Computed values

1. GeSe, sheet: vdW-DF-cx EA 3.52 eV
2. ordered AlP0.5As0.5 (11-20) (space group P3m1), 11.9 Å film: PBE+D3(BJ) EA 3.87 eV
3. Mo4SeS3Te4, substitutional Ta on the Mo site (next to 2 S, 1 Se and 3 Te) in a sheet, 1 in 16: DFT-LDA (remark: doubtful) EA 5.77 eV
4. HfSnSe2S2, two-dimensional crystal: SCAN EA 6.23 eV
5. GeCrTe3, substitutional Al on the Cr site in a sheet, 1 in 6: GGA-PBEsol (remark: doubtful) EA 4.60 eV
6. Sb2SeTe2 (space group R3m), sheet, 2 layers: r2SCAN+D4 (remark: doubtful) EA 4.07 eV
7. CdMnCl4 (space group C2/m), two-dimensional crystal, 2 layers: r²SCAN EA 3.79 eV
8. Sr2HfZrO6 (100) (space group I4/m), 5.7 Å film: r²SCAN EA 1.27 eV
9. R8 germanium (11-20), 17.3 Å film, hydrogen-capped: GGA-PBE EA 4.02 eV
10. rutile SnO2 (space group P42/mnm), (110) surface, 6.7 Å film: GGA-PBEsol EA 6.60 eV; vs experiment: SnO2 (P42/mnm): electron affinity = 4.8 eV
11. Sn2GeSeTe2 (space group P21/m), (010) surface, 4.3 Å film: PW91 EA 3.69 eV
12. Bi2Te2S, sheet: GGA-PBE EA 4.55 eV
13. Ag2S (space group P43212), (100) surface, 8.9 Å film: GGA-PBEsol EA 4.48 eV; vs experiment: Ag2S (P21/c): electron affinity = 3.66 eV
14. ThTe2I2 (space group C2/m), two-dimensional crystal, 1 layer: r2SCAN+D3(BJ) EA 3.96 eV
15. cadmium(II) selenide (CdSe), (10-10)-oriented film, about 8 Å thick, with S for the outermost Se: HSE EA 4.14 eV
16. ordered LiCl0.75Br0.25 (11-20) (space group R-3m), 9.3 Å film: GGA-PBE EA 1.77 eV